First-principles data

With HSEsol, we obtain for CuNiP2Sr2 (P-6m2) a DOS near EF (about ±0.4 eV) of 0.213 states/eV per atom.
Calculations on the neutral V_In defect in Cu2InIrSc4 (R-3m) (32-atom cell) with r2SCAN yield a DOS near EF (about ±0.4 eV) of 0.621 states/eV per atom.